Calculated properties

HISS gives carbon on the nitrogen site in w-AlN (net magnetization 2 μB (q = +1), 1 μB (q = 0)) (remark: such values missed their lab check) a vertical emission energy for radiative electron capture at charge state +1 of 4.51 eV, an E_opt (vertical), electron photoionization to the conduction band from charge 0 of 6.34 eV, a classical (Franck-Condon) emission energy for radiative hole capture at charge 0 of 0.27 eV and a vertical photoionization energy for hole emission from charge state +1 of 2.11 eV. DD-r2SCAN predicts that Re on Zr's site in monoclinic ZrO2 [P21/c] (net spin 2 μB at charge +1 and 3 μB at charge 0) (remark: a lower electronic state was found; the host also self-traps holes; such values missed their lab check) has a classical (Franck-Condon) emission energy for radiative hole capture at charge 0 of 1.80 eV and a vertical photoionization energy for hole emission from charge state +1 of 4.92 eV. HSE06 gives P on N's site in beta-Si3N4 [P63/m] (on the N site with 3 Si neighbours at a mean 1.74 Å, net spin 1 μB at charge -1 and 0 μB at charge -2, in a metastable form at charge -1) (remark: one charge is never the lowest (negative U); such energies were too low in their lab check) a vertical emission energy for radiative electron capture at charge state -1 of 1.03 eV, an E_opt (vertical), electron photoionization to the conduction band from charge -2 of 3.03 eV, a classical (Franck-Condon) emission energy for radiative hole capture at charge -2 of 2.73 eV and a vertical photoionization energy for hole emission from charge state -1 of 4.74 eV. HISS predicts that lithium on the gallium site in wurtzite GaN (net magnetization 3 μB (q = +1), 2 μB (q = 0)) (remark: the same atoms are lower as another defect; the spin is unsure; such values missed their lab check) has a vertical emission energy for radiative electron capture at charge state +1 of 2.81 eV and a vertical photoionization energy for hole emission from charge state +1 of 1.24 eV. DD-r2SCAN predicts that a vacancy on the oxygen sublattice neighboring hydrogen in an interstitial position in monoclinic Ga2O3 (at the O site with 3 Ga neighbors (average distance 1.91 Å), spin moment 1 μB in the +2 charge state and 0 μB in the +1 charge state, with the +1 charge state in a metastable structure) (remark: one charge is never the lowest (negative U); the pair isn't bound at some charges; the host also self-traps holes; such values missed their lab check) has a classical (Franck-Condon) emission energy for radiative hole capture at charge +1 of 1.62 eV and a vertical photoionization energy for hole emission from charge state +2 of 4.33 eV. HISS predicts that nitrogen on the oxygen site in monoclinic HfO2 [No. 14] (at the O site with 3 Hf neighbors (average distance 2.08 Å), spin moment 1 μB in the +4 charge state and 0 μB in the +3 charge state, with the +3 charge state in a metastable structure) (remark: it has rearranged away from the named sites; one charge is never the lowest (negative U); such values missed their lab check) has a vertical emission energy for radiative electron capture at charge state +4 of 2.46 eV and an E_opt (vertical), electron photoionization to the conduction band from charge +3 of 6.28 eV. DD-r2SCAN gives iridium on the silicon site in α-quartz SiO2 [No. 154] (net magnetization 2 μB (q = -3), 1 μB (q = -4)) (remark: the spin is unsure; an unsure charge correction; such values missed their lab check) a vertical emission energy for radiative electron capture at charge state -3 of 0.21 eV, an E_opt (vertical), electron photoionization to the conduction band from charge -4 of 2.36 eV, a classical (Franck-Condon) emission energy for radiative hole capture at charge -4 of 8.22 eV and a vertical photoionization energy for hole emission from charge state -3 of 10.37 eV. r2SCAN predicts that substitutional selenium neighboring substitutional selenium in c-Si (net magnetization 1 μB (q = +1), 0 μB (q = 0)) (remark: depends on the cell's size; such energies were too low in their lab check) has a vertical emission energy for radiative electron capture at charge state +1 of 0.11 eV, an E_opt (vertical), electron photoionization to the conduction band from charge 0 of 0.13 eV, a classical (Franck-Condon) emission energy for radiative hole capture at charge 0 of 0.64 eV and a vertical photoionization energy for hole emission from charge state +1 of 0.67 eV. HSE06 predicts that copper on the silicon site in 4H-SiC [No. 186] (at a hexagonal (h) Si lattice site, total spin moment 2 μB in the -1 charge state and 1 μB in the -2 charge state) (remark: such energies were too low in their lab check) has a vertical emission energy for radiative electron capture at charge state -1 of 1.00 eV, an E_opt (vertical), electron photoionization to the conduction band from charge -2 of 1.56 eV, a classical (Franck-Condon) emission energy for radiative hole capture at charge -2 of 1.58 eV and a vertical photoionization energy for hole emission from charge state -1 of 2.14 eV. DD-r2SCAN predicts that substitutional osmium in C [No. 227] (net magnetization 1 μB (q = +1), 0 μB (q = 0)) (remark: such values missed their lab check) has a vertical emission energy for radiative electron capture at charge state +1 of 5.00 eV, an E_opt (vertical), electron photoionization to the conduction band from charge 0 of 5.09 eV, a classical (Franck-Condon) emission energy for radiative hole capture at charge 0 of 0.49 eV and a vertical photoionization energy for hole emission from charge state +1 of 0.59 eV. DD-r2SCAN predicts that a vacancy on the silicon sublattice in HfSiO4 [No. 141] (net magnetization 3 μB (q = +1), 2 μB (q = 0)) (remark: the same atoms are lower as another defect; the spin is unsure; such values missed their lab check) has a vertical emission energy for radiative electron capture at charge state +1 of 4.57 eV, an E_opt (vertical), electron photoionization to the conduction band from charge 0 of 7.79 eV, a classical (Franck-Condon) emission energy for radiative hole capture at charge 0 of 0.80 eV and a vertical photoionization energy for hole emission from charge state +1 of 4.02 eV.